Computed values

| Formula | Symmetry | Functional | Result |
|---|---|---|---|
| monoclinic TlCr₂PaO₈ | C2/m | r2SCAN shifted to the HSE06 gap | calculated absorption onset relative to the band gap 0.30 eV; direct optical absorption onset E_onset at 10 μm⁻¹ 2.49 eV; α_dir(589 nm) 0.00 per μm; ideal solar cell efficiency η (thickness L = 0.5 μm, direct absorption) 10.7 % |
| monoclinic CsMn₄O₈ | C2/m | r2SCAN+U | absolute difference between majority- and minority-spin VBM energies 1.71 eV; onset of opposite-spin states above the bottom of the conduction band 0.33 eV |